Crystal & Case & Functional & Remark & Co-adsorption energy of both molecules before reaction (negative if bound) [eV] & Reaction energy (from the separated reactants to the separated products) [eV] & Reaction energy (from the separated reactants to the adsorbed products, before desorption) [eV] & Desorption energy of the gaseous product [eV] \\
\hline
amorphous SiO₂ slab with an areal density of 4.1 OH per nm² & etch step (*O)2SiF2 + HF(g) + NH3(g) → (*O)SiF3 + *OH + NH3(g) (HF breaking the Si-O back bond, with NH3 as the proton's relay; once the site has reacted with 1 HF), at a site where one Si atom starts bonded to F at 1.57, F at 1.58, O at 1.59, O at 1.61 Å, 1.45 nm² cell & HSE06-D3(BJ)//r²SCAN+rVV10 & not checked against measurements; one patch of a glass that a learned potential made; one site of one small amorphous model; the surface is metastable, as it has a lower form & -1.74 & -0.55 & -1.16 & 0.60 \\